Simulation summary

Compound; Space group; Method; Volume per atom [Å³/atom]
orthorhombic TiFeB₂; Amm2; r2SCAN meta-GGA; 9.3